Computed values

wurtzite AlN (space group P63mc), Ta on Al's site, charge +2 / DFT (r2SCAN) / distance from Ta to N (the 3 nearest N): 1.94 Å / stretching force constant between Ta and N (the 3 nearest N): 20.6 eV/Å² / distance from Ta to N (the 4th nearest N): 1.95 Å / stretching force constant between Ta and N (the 4th nearest N): 18.3 eV/Å²
cubic BN (boron nitride) (space group No. 216), substitutional Ta on the B site (Ta<sub>B</sub>), neutral, 2 unpaired electrons / DFT (r2SCAN) / distance from Ta to N (the 4 nearest N): 1.92 Å / stretching force constant between Ta and N (the 4 nearest N): 26.4 eV/Å²
wurtzite gallium nitride, substitutional Ta on the Ga site (Ta<sub>Ga</sub>), charge +2 / hybrid DFT (HSE06) (remark: from a small supercell, whose images affect the defect strongly) / distance from Ta to N (the 4 nearest N): 1.94 Å / stretching force constant between Ta and N (the 4 nearest N): 19.4 eV/Å²